Relaxed structures from a DFT study of N on O's site next to Zn on In's site in In2O3 (Ia-3)

They can include metastable forms and reference structures, such as a clean host or a free molecule. Learned potentials proposed many of the starting structures, and made any amorphous part.

A periodic cell (In63NO95Zn, charge +2, net moment 2 μB), relaxed in DD-r2SCAN (23.2% exact exchange):
160
Lattice="-10.079 0 10.079 -10.079 0 -10.079 0 -10.079 -10.079" pbc="T T T"
O -8.876 -8.986 -16.696
O -11.636 -8.885 -16.232
In -10.08 -7.559 -15.474
In -7.558 -9.744 -15.13
O -13.557 -8.889 -14.003
O -8.977 -8.513 -13.934
O -11.182 -6.605 -13.933
O -6.22 -8.982 -13.575
In -7.537 -7.569 -12.606
In -12.618 -7.548 -12.602
In -10.432 -5.035 -12.592
O -11.282 -8.984 -11.55
O -8.864 -6.121 -11.566
O -14.034 -8.538 -11.279
O -3.941 -8.528 -11.281
O -6.12 -6.579 -11.281
O -11.192 -3.487 -11.259
O -8.512 -8.878 -11.227
O -11.641 -6.237 -11.225
Zn -10.069 -7.55 -10.931
In -12.655 -9.787 -10.155
In -7.498 -5.328 -10.158
In -2.521 -9.74 -10.082
In -12.598 -4.72 -10.092
In -5.054 -7.577 -9.755
In -15.105 -7.541 -9.755
In -10.094 -2.533 -9.743
O -16.61 -8.904 -8.978
O -6.626 -8.875 -8.951
O -3.55 -6.215 -8.977
O -11.633 -1.186 -8.972
O -1.117 -8.521 -8.886
O -13.532 -6.246 -8.947
O -8.585 -4.031 -8.935
O -14.015 -3.491 -8.898
N -9.685 -7.196 -8.772
O -10.6 -8.039 -8.704
O -13.793 -8.963 -8.539
O -3.869 -8.969 -8.535
O -6.369 -6.158 -8.542
O -16.291 -6.149 -8.536
O -11.296 -3.92 -8.51
O -8.888 -1.172 -8.523
In -17.624 -7.559 -7.564
In -2.535 -7.56 -7.564
In -14.789 -5.012 -7.567
In -4.721 -5.04 -7.566
In -12.619 -2.499 -7.563
In -7.548 -2.537 -7.561
In -10.417 -0.008 -7.561
In -7.471 -7.607 -7.456
In -12.7 -7.519 -7.443
In -9.839 -4.924 -7.428
O -11.307 -6.143 -6.551
O -1.204 -6.133 -6.616
O -6.244 -3.954 -6.61
O -16.312 -3.938 -6.592
O -13.926 -1.1 -6.591
O -8.857 -8.982 -6.55
O -8.554 -6.217 -6.251
O -11.612 -8.909 -6.238
O -6.101 -8.558 -6.197
O -16.202 -8.53 -6.245
O -14.066 -6.555 -6.192
O -3.957 -6.59 -6.244
O -18.602 -6.233 -6.152
O -3.498 -3.843 -6.154
O -8.963 -3.45 -6.196
O -11.183 -1.56 -6.222
O -6.587 -1.199 -6.154
O -13.563 -3.841 -6.142
In -10.083 -7.562 -5.356
In -15.119 -2.519 -5.378
In -5.042 -2.521 -5.38
In -2.524 -5.376 -5.051
In -7.532 -9.767 -4.993
In -12.627 -5.349 -4.992
In -17.646 -4.706 -5.041
In -7.56 -4.697 -5.034
In -12.592 -0.332 -5.04
In -15.134 -7.567 -4.681
In -5.027 -7.552 -4.682
In -10.079 -2.488 -4.668
O -13.538 -8.879 -3.958
O -6.625 -6.241 -3.961
O -16.679 -6.228 -3.926
O -1.568 -3.857 -3.926
O -11.624 -3.84 -3.924
O -16.229 -3.481 -3.855
O -6.148 -3.487 -3.859
O -14.009 -1.557 -3.854
O -3.936 -1.555 -3.857
O -8.515 -1.183 -3.925
O -8.977 -8.527 -3.843
O -11.183 -6.591 -3.843
O -6.232 -8.964 -3.472
O -13.926 -6.153 -3.47
O -3.862 -6.138 -3.495
O -18.966 -3.954 -3.464
O -8.89 -3.934 -3.481
O -11.272 -1.081 -3.462
In -12.593 -7.559 -2.508
In -7.567 -7.56 -2.508
In -15.442 -5.025 -2.546
In -10.414 -5.033 -2.5
In -5.388 -5.033 -2.527
In -17.638 -2.509 -2.532
In -12.598 -2.528 -2.531
In -7.553 -2.517 -2.517
In -2.529 -2.524 -2.516
In -14.794 -0.012 -2.545
In -9.727 0 -2.511
In -4.694 -0.007 -2.525
O -11.268 -8.968 -1.55
O -8.892 -6.15 -1.55
O -13.927 -3.936 -1.561
O -3.853 -3.942 -1.558
O -16.309 -1.101 -1.561
O -6.228 -1.1 -1.559
O -6.139 -6.592 -1.203
O -11.19 -3.464 -1.178
O -19.048 -1.575 -1.178
O -8.968 -1.551 -1.18
O -8.521 -8.898 -1.088
O -11.639 -6.22 -1.088
O -16.66 -3.814 -1.121
O -6.6 -3.849 -1.109
O -13.574 -1.222 -1.119
O -3.481 -1.192 -1.108
In -10.08 -7.559 -0.328
In -15.118 -2.518 -0.349
In -5.041 -2.521 -0.347
In -7.56 -5.378 -0.003
In -12.607 -4.693 0.002
In -17.632 -0.347 0.002
In -7.562 -0.322 -0.015
In -10.066 -2.506 0.337
O -8.527 -3.853 1.107
O -11.577 -1.013 1.149
O -8.963 -6.598 1.194
O -14.015 -3.468 1.188
O -16.227 -1.573 1.188
O -6.145 -1.549 1.181
O -11.273 -3.87 1.556
O -8.864 -1.118 1.569
In -9.742 -5.031 2.518
In -12.615 -2.506 2.518
In -7.54 -2.54 2.516
In -15.441 -0.002 2.513
In -5.37 -0.026 2.513
In -10.324 -0.126 2.662
O -13.92 -1.089 3.47
O -8.976 -3.478 3.857
O -11.202 -1.599 3.887
O -6.596 -1.197 3.937
In -12.604 -0.347 5.05
In -10.081 -2.552 5.413
O -8.536 -1.197 6.155
O -11.27 -1.107 6.6
In -9.746 -0.006 7.578

A periodic cell (In63NO95Zn, charge +4), relaxed in r2SCAN:
160
Lattice="-10.1569 0 10.1569 -10.1569 0 -10.1569 0 -10.1569 -10.1569" pbc="T T T"
O -8.94 -9.047 -16.82
O -11.714 -8.941 -16.321
In -10.14 -7.619 -15.577
In -7.602 -9.827 -15.278
O -13.745 -9.009 -14.206
O -9.044 -8.565 -14.034
O -11.251 -6.666 -13.824
O -6.243 -9.077 -13.723
In -12.796 -7.755 -12.857
In -7.504 -7.65 -12.758
In -10.396 -4.984 -12.821
O -11.404 -8.973 -11.745
O -8.995 -6.138 -11.724
O -8.525 -8.983 -11.391
O -14.117 -8.594 -11.405
O -3.984 -8.601 -11.366
Zn -10.022 -7.707 -11.433
O -6.209 -6.633 -11.366
O -11.276 -3.768 -11.316
In -12.747 -9.85 -10.232
In -2.545 -9.815 -10.156
In -7.58 -5.375 -10.223
In -12.782 -4.609 -10.063
In -15.224 -7.608 -9.854
In -5.097 -7.635 -9.824
In -10.158 -2.574 -9.809
N -10.303 -7.471 -9.459
O -13.511 -6.324 -9.156
O -16.749 -8.969 -9.063
O -11.719 -1.21 -9.06
O -6.7 -8.932 -9.024
O -3.564 -6.272 -9.027
O -8.657 -4.045 -8.996
O -1.133 -8.582 -8.933
O -10.965 -8.346 -8.859
O -14.173 -3.476 -8.927
O -9.37 -6.923 -8.839
O -13.934 -9.01 -8.63
O -3.902 -9.04 -8.592
O -16.368 -6.2 -8.612
O -6.401 -6.199 -8.609
O -8.957 -1.177 -8.592
O -11.387 -3.922 -8.544
In -17.751 -7.616 -7.63
In -2.56 -7.623 -7.595
In -4.76 -5.071 -7.632
In -14.915 -5.04 -7.608
In -7.595 -2.552 -7.627
In -12.713 -2.485 -7.593
In -10.486 0.001 -7.625
In -12.813 -7.6 -7.496
In -7.516 -7.643 -7.492
In -9.902 -4.926 -7.437
O -6.289 -3.979 -6.658
O -16.436 -3.95 -6.658
O -8.936 -9.03 -6.618
O -11.385 -6.208 -6.647
O -1.202 -6.183 -6.562
O -14.043 -1.104 -6.644
O -11.715 -8.983 -6.274
O -16.316 -8.588 -6.311
O -14.17 -6.591 -6.28
O -3.992 -6.629 -6.272
O -8.61 -6.244 -6.261
O -11.257 -1.56 -6.271
O -6.157 -8.63 -6.248
O -18.74 -6.279 -6.194
O -13.661 -3.871 -6.197
O -3.525 -3.861 -6.204
O -9.014 -3.447 -6.233
O -6.629 -1.205 -6.219
In -10.162 -7.618 -5.404
In -15.239 -2.529 -5.424
In -5.083 -2.533 -5.432
In -2.577 -5.388 -5.085
In -17.745 -4.735 -5.116
In -7.607 -4.723 -5.061
In -12.687 -0.363 -5.099
In -7.605 -9.834 -5.04
In -12.712 -5.387 -5.04
In -15.223 -7.634 -4.744
In -5.118 -7.599 -4.739
In -10.156 -2.518 -4.703
O -13.634 -8.952 -3.984
O -16.783 -6.274 -3.982
O -6.667 -6.283 -3.973
O -11.71 -3.866 -3.957
O -1.551 -3.881 -3.983
O -8.56 -1.203 -3.982
O -9.058 -8.591 -3.875
O -11.277 -6.632 -3.888
O -16.338 -3.506 -3.892
O -6.174 -3.518 -3.881
O -14.107 -1.587 -3.886
O -3.957 -1.582 -3.892
O -19.052 -3.927 -3.563
O -6.296 -9.032 -3.493
O -14.035 -6.206 -3.516
O -3.867 -6.202 -3.498
O -8.953 -3.961 -3.5
O -11.363 -1.089 -3.486
In -15.558 -5.06 -2.571
In -2.554 -2.566 -2.558
In -17.753 -2.511 -2.561
In -14.943 -0.051 -2.585
In -9.768 -0.065 -2.583
In -4.712 -0.015 -2.553
In -12.69 -7.615 -2.529
In -7.643 -7.627 -2.523
In -10.492 -5.076 -2.519
In -5.439 -5.084 -2.534
In -12.7 -2.557 -2.543
In -7.599 -2.546 -2.542
O -11.367 -9.038 -1.555
O -8.963 -6.205 -1.554
O -14.042 -3.968 -1.567
O -3.866 -3.991 -1.56
O -16.451 -1.116 -1.564
O -6.27 -1.103 -1.583
O -6.195 -6.65 -1.213
O -11.281 -3.495 -1.185
O -19.237 -1.633 -1.203
O -9.03 -1.567 -1.195
O -8.605 -8.985 -1.096
O -11.731 -6.272 -1.102
O -16.808 -3.858 -1.139
O -6.636 -3.88 -1.114
O -13.687 -1.211 -1.139
O -3.484 -1.235 -1.121
In -15.239 -2.548 -0.351
In -5.104 -2.515 -0.359
In -10.164 -7.619 -0.321
In -7.62 -5.42 -0.001
In -12.703 -4.739 0.005
In -17.786 -0.355 0.005
In -7.614 -0.333 -0.012
In -10.147 -2.538 0.338
O -8.591 -3.884 1.11
O -11.673 -1.028 1.138
O -9.026 -6.647 1.214
O -14.121 -3.498 1.192
O -16.355 -1.585 1.184
O -6.201 -1.549 1.183
O -11.362 -3.917 1.58
O -8.945 -1.122 1.567
In -9.821 -5.07 2.548
In -12.719 -2.52 2.522
In -7.607 -2.547 2.523
In -15.562 -0.003 2.513
In -5.424 -0.021 2.528
In -10.407 -0.125 2.682
O -14.027 -1.091 3.486
O -9.039 -3.498 3.865
O -11.298 -1.604 3.905
O -6.656 -1.2 3.96
In -12.705 -0.353 5.085
In -10.128 -2.52 5.407
O -8.599 -1.185 6.209
O -11.356 -1.15 6.663
In -9.836 -0.004 7.64

A periodic cell (In63NO95Zn, charge +3, net moment 1 μB), relaxed in r2SCAN:
160
Lattice="-10.1569 0 10.1569 -10.1569 0 -10.1569 0 -10.1569 -10.1569" pbc="T T T"
O -8.944 -9.045 -16.831
O -11.718 -8.943 -16.327
In -10.142 -7.619 -15.59
In -7.603 -9.827 -15.281
O -13.74 -9.005 -14.207
O -9.039 -8.572 -14.059
O -11.26 -6.655 -13.874
O -6.244 -9.074 -13.724
In -12.768 -7.755 -12.863
In -7.524 -7.643 -12.77
In -10.387 -5.008 -12.826
O -11.377 -8.967 -11.753
O -8.989 -6.169 -11.743
O -8.499 -9.005 -11.41
O -14.097 -8.572 -11.403
O -3.986 -8.604 -11.359
O -6.215 -6.638 -11.369
O -11.266 -3.781 -11.321
Zn -9.982 -7.743 -11.245
In -12.715 -9.81 -10.215
In -2.549 -9.817 -10.155
In -7.609 -5.395 -10.214
In -12.761 -4.625 -10.055
In -15.225 -7.609 -9.844
In -5.108 -7.633 -9.821
In -10.153 -2.578 -9.805
N -10.447 -7.299 -9.416
O -16.758 -8.968 -9.063
O -13.562 -6.295 -9.135
O -11.719 -1.212 -9.062
O -6.693 -8.944 -9.033
O -3.568 -6.271 -9.029
O -8.635 -4.004 -9.01
O -1.135 -8.583 -8.937
O -14.161 -3.474 -8.927
O -11.059 -8.328 -8.804
O -9.371 -6.827 -8.772
O -13.954 -9.009 -8.625
O -3.902 -9.039 -8.59
O -16.386 -6.198 -8.605
O -6.402 -6.202 -8.608
O -8.959 -1.166 -8.591
O -11.377 -3.924 -8.542
In -17.754 -7.617 -7.632
In -2.562 -7.621 -7.601
In -14.908 -5.052 -7.609
In -4.767 -5.075 -7.633
In -7.603 -2.556 -7.625
In -12.708 -2.495 -7.591
In -10.49 0 -7.629
In -7.587 -7.651 -7.54
In -12.764 -7.593 -7.522
In -9.877 -4.991 -7.483
O -6.286 -3.978 -6.654
O -16.434 -3.948 -6.663
O -8.947 -9.043 -6.599
O -11.389 -6.181 -6.603
O -1.203 -6.185 -6.581
O -14.043 -1.103 -6.647
O -16.323 -8.589 -6.311
O -6.184 -8.61 -6.265
O -14.158 -6.605 -6.286
O -3.989 -6.63 -6.272
O -11.257 -1.559 -6.273
O -11.721 -8.973 -6.224
O -18.741 -6.276 -6.197
O -8.597 -6.262 -6.211
O -13.666 -3.87 -6.192
O -3.521 -3.864 -6.205
O -9.023 -3.473 -6.248
O -6.63 -1.207 -6.22
In -10.166 -7.612 -5.389
In -15.238 -2.528 -5.425
In -5.082 -2.535 -5.432
In -2.571 -5.392 -5.087
In -17.741 -4.732 -5.119
In -7.61 -4.732 -5.061
In -12.688 -0.364 -5.1
In -7.61 -9.826 -5.046
In -12.71 -5.39 -5.038
In -15.217 -7.635 -4.75
In -5.124 -7.602 -4.749
In -10.154 -2.531 -4.715
O -13.641 -8.958 -3.97
O -16.781 -6.273 -3.989
O -6.655 -6.281 -3.957
O -1.543 -3.882 -3.985
O -8.563 -1.208 -3.988
O -9.056 -8.59 -3.86
O -11.277 -6.634 -3.86
O -11.715 -3.862 -3.949
O -16.336 -3.506 -3.891
O -6.174 -3.52 -3.88
O -14.109 -1.581 -3.882
O -3.951 -1.588 -3.89
O -19.053 -3.928 -3.565
O -6.29 -9.034 -3.494
O -14.038 -6.205 -3.511
O -3.861 -6.207 -3.497
O -8.954 -3.964 -3.498
O -11.36 -1.089 -3.494
In -15.564 -5.063 -2.562
In -2.547 -2.575 -2.557
In -17.753 -2.517 -2.557
In -9.768 -0.051 -2.591
In -14.931 -0.04 -2.572
In -4.715 -0.016 -2.554
In -12.696 -7.615 -2.522
In -7.639 -7.626 -2.52
In -10.496 -5.074 -2.515
In -5.431 -5.09 -2.531
In -12.697 -2.544 -2.535
In -7.601 -2.549 -2.544
O -11.367 -9.04 -1.553
O -8.963 -6.202 -1.552
O -14.043 -3.959 -1.566
O -3.857 -3.998 -1.554
O -16.448 -1.115 -1.563
O -6.264 -1.115 -1.584
O -6.196 -6.654 -1.204
O -11.284 -3.494 -1.181
O -19.237 -1.63 -1.202
O -9.034 -1.572 -1.203
O -8.604 -8.983 -1.092
O -11.735 -6.271 -1.091
O -16.813 -3.868 -1.134
O -6.632 -3.884 -1.114
O -13.677 -1.188 -1.128
O -3.48 -1.238 -1.123
In -5.096 -2.521 -0.355
In -10.166 -7.618 -0.323
In -15.238 -2.543 -0.349
In -7.62 -5.419 0.001
In -12.707 -4.734 0.01
In -17.787 -0.356 0.009
In -7.613 -0.342 -0.015
In -10.151 -2.528 0.341
O -8.592 -3.88 1.109
O -11.687 -1.048 1.13
O -9.033 -6.646 1.212
O -14.122 -3.496 1.196
O -16.356 -1.583 1.187
O -6.198 -1.554 1.186
O -11.362 -3.919 1.581
O -8.95 -1.113 1.564
In -9.82 -5.068 2.543
In -12.711 -2.514 2.526
In -7.612 -2.538 2.523
In -15.558 -0.001 2.511
In -5.431 -0.01 2.533
In -10.433 -0.058 2.631
O -14.028 -1.093 3.492
O -9.037 -3.5 3.864
O -11.283 -1.581 3.889
O -6.654 -1.198 3.963
In -12.697 -0.352 5.087
In -10.128 -2.511 5.397
O -8.593 -1.186 6.211
O -11.352 -1.154 6.667
In -9.833 -0.004 7.64

A periodic cell (In63NO95Zn, charge +2, net moment 2 μB), relaxed in r2SCAN:
160
Lattice="-10.1569 0 10.1569 -10.1569 0 -10.1569 0 -10.1569 -10.1569" pbc="T T T"
O -8.946 -9.053 -16.827
O -11.726 -8.954 -16.359
In -10.157 -7.616 -15.595
In -7.618 -9.82 -15.248
O -13.658 -8.957 -14.107
O -9.044 -8.577 -14.044
O -11.269 -6.655 -14.043
O -6.267 -9.051 -13.679
In -9.802 -10.152 -12.685
In -12.708 -7.604 -12.696
In -7.593 -7.626 -12.707
In -10.512 -5.072 -12.691
O -8.926 -6.164 -11.663
O -11.354 -9.038 -11.626
O -14.136 -8.6 -11.363
O -3.969 -8.593 -11.366
O -6.165 -6.63 -11.37
O -8.574 -8.944 -11.314
O -11.722 -6.283 -11.309
O -11.281 -3.512 -11.346
Zn -10.13 -7.594 -10.999
In -12.748 -9.856 -10.23
In -2.541 -9.815 -10.159
In -7.549 -5.368 -10.24
In -12.694 -4.757 -10.17
In -15.22 -7.599 -9.828
In -5.093 -7.635 -9.83
In -10.172 -2.552 -9.819
O -16.741 -8.974 -9.046
O -6.679 -8.947 -9.023
O -1.128 -8.585 -8.956
O -13.634 -6.294 -9.012
O -3.576 -6.262 -9.045
O -8.649 -4.065 -9.009
O -14.12 -3.517 -8.968
O -11.723 -1.194 -9.04
N -9.793 -7.279 -8.896
O -10.711 -8.125 -8.716
O -13.907 -9.033 -8.602
O -3.9 -9.037 -8.6
O -16.415 -6.198 -8.601
O -6.414 -6.21 -8.609
O -11.382 -3.949 -8.577
O -8.958 -1.183 -8.588
In -17.76 -7.617 -7.622
In -2.554 -7.618 -7.623
In -14.902 -5.05 -7.626
In -4.757 -5.081 -7.624
In -7.609 -2.561 -7.621
In -12.715 -2.518 -7.621
In -10.498 -0.008 -7.62
In -7.542 -7.671 -7.526
In -12.802 -7.581 -7.495
In -9.915 -4.976 -7.497
O -1.211 -6.181 -6.668
O -6.292 -3.985 -6.663
O -8.93 -9.053 -6.599
O -11.396 -6.193 -6.6
O -16.436 -3.965 -6.645
O -14.034 -1.108 -6.644
O -11.708 -8.983 -6.274
O -16.329 -8.596 -6.291
O -3.985 -6.643 -6.291
O -8.623 -6.27 -6.308
O -11.27 -1.572 -6.268
O -6.154 -8.619 -6.248
O -14.176 -6.605 -6.236
O -18.743 -6.279 -6.202
O -13.665 -3.871 -6.192
O -3.525 -3.876 -6.203
O -9.036 -3.484 -6.248
O -6.642 -1.21 -6.205
In -10.164 -7.623 -5.396
In -15.234 -2.536 -5.421
In -5.083 -2.542 -5.422
In -2.543 -5.418 -5.089
In -17.781 -4.74 -5.082
In -7.622 -4.736 -5.076
In -12.688 -0.333 -5.079
In -7.589 -9.839 -5.032
In -12.724 -5.39 -5.03
In -15.25 -7.627 -4.716
In -5.066 -7.61 -4.72
In -10.156 -2.508 -4.706
O -13.644 -8.949 -3.982
O -16.807 -6.273 -3.957
O -6.679 -6.288 -3.991
O -11.715 -3.869 -3.952
O -1.581 -3.887 -3.955
O -8.581 -1.191 -3.954
O -9.044 -8.591 -3.872
O -11.271 -6.641 -3.872
O -16.355 -3.505 -3.888
O -6.199 -3.515 -3.892
O -14.114 -1.568 -3.885
O -3.967 -1.571 -3.887
O -6.276 -9.03 -3.498
O -14.034 -6.203 -3.495
O -3.892 -6.187 -3.52
O -19.112 -3.981 -3.491
O -8.961 -3.963 -3.509
O -11.357 -1.087 -3.486
In -15.559 -5.061 -2.568
In -17.773 -2.526 -2.553
In -14.904 -0.009 -2.564
In -12.69 -7.617 -2.526
In -7.625 -7.618 -2.527
In -10.495 -5.072 -2.519
In -5.431 -5.073 -2.548
In -12.693 -2.544 -2.549
In -7.613 -2.537 -2.538
In -2.549 -2.544 -2.535
In -4.73 -0.007 -2.544
O -11.353 -9.036 -1.563
O -8.961 -6.199 -1.563
O -14.034 -3.962 -1.575
O -3.884 -3.972 -1.571
O -16.431 -1.108 -1.574
O -6.275 -1.112 -1.573
O -6.188 -6.644 -1.211
O -11.276 -3.49 -1.186
O -19.192 -1.588 -1.187
O -9.037 -1.562 -1.189
O -8.585 -8.968 -1.098
O -11.73 -6.267 -1.098
O -6.653 -3.88 -1.12
O -16.786 -3.841 -1.135
O -13.674 -1.226 -1.129
O -3.508 -1.2 -1.117
In -15.232 -2.534 -0.354
In -5.08 -2.541 -0.35
In -10.157 -7.617 -0.331
In -7.618 -5.42 -0.003
In -12.704 -4.728 0.002
In -17.768 -0.351 0.002
In -7.62 -0.327 -0.017
In -10.145 -2.525 0.341
O -8.592 -3.883 1.116
O -9.031 -6.65 1.202
O -14.123 -3.495 1.196
O -16.355 -1.588 1.195
O -6.194 -1.561 1.188
O -11.67 -1.022 1.16
O -11.36 -3.898 1.569
O -8.935 -1.127 1.582
In -9.816 -5.069 2.537
In -7.599 -2.558 2.535
In -12.715 -2.525 2.537
In -15.563 -0.005 2.532
In -5.413 -0.025 2.533
In -10.407 -0.13 2.687
O -14.032 -1.101 3.499
O -9.044 -3.503 3.888
O -11.294 -1.616 3.92
O -6.647 -1.203 3.965
In -12.704 -0.352 5.093
In -10.158 -2.571 5.455
O -8.6 -1.203 6.203
O -11.356 -1.118 6.654
In -9.82 -0.005 7.637
